First-principles data

Compound  Space group  Case  Theory  Surface energy γ [J/m^2]
Zn3Se2Te  P63mc  (10-10) surface, 10.6 Å film  r²SCAN  0.3